Within r²SCAN+D3(BJ)-ATM+SOC, ordered In<sub>0.2</sub>Sc<sub>0.4</sub>Al<sub>0.4</sub>N (Imm2, orthorhombic) is found to have a theoretical band gap of 2.5 eV.
Within rVV10, Sb2OSSe (C2/m, #12) is found to have a mean electron mass of 0.27 electron masses.